formula  case  method  remark  mean stress-free linear lattice strain [%]  Δa/a per unit doping concentration [Å^3]  calculated band gap change due to dopant-induced lattice strain alone [eV]
ZnSe (F-43m) with a substitutional iodine concentration of 1.4×10²¹ cm⁻³ (6.25% of the selenium sublattice)  neutral dopants in a periodic supercell, undoped r2SCAN lattice parameters  r²SCAN  not checked against measurements; rough, as the carriers share unlike valleys  1.113  8.10  -0.143
AlAs (F-43m) with Si on 1.56% of the Al sites (3.4×10²⁰ cm⁻³)  periodic array of neutral dopants, at the undoped r2SCAN lattice  r²SCAN  not checked against measurements  -0.068  -1.99  -0.003